## monoclinic PtEu4 (#10)
DFT-PBEsol results
average distance from the Eu site to its first coordination shell: 2.838 Å